First-principles data

low quartz (SiO2), Ir_Si defect, charge -1, spin 1, about C2 symmetry, nucleus: Si with 4 O at 1.60 to 1.62 Å, 3.03 Å from the atom with the most spin, mean of 2 alike; PBEsol on HSE06 geometries; net spin on the atom (in its Voronoi cell) 0.005 electrons
diamond-cubic Ge, Au_Ge defect, expt. lattice, Q = +1; DFT (r2SCAN) (remark: the ground state's spin is unsure); Bader charge of Ge (one atom 2.4 Å from the defect's centre) 0.08 e; Bader charge of Ge (mean over 3 atoms 2.5 Å from the defect's centre) 0.17 e; Bader charge of Ge (one atom 3.9 Å from the defect's centre) 0.00 e; Bader charge of Ge (mean over 8 atoms 4.0 Å from the defect's centre) 0.01 e; Bader charge of Ge (mean over 2 atoms 4.1 Å from the defect's centre) 0.00 e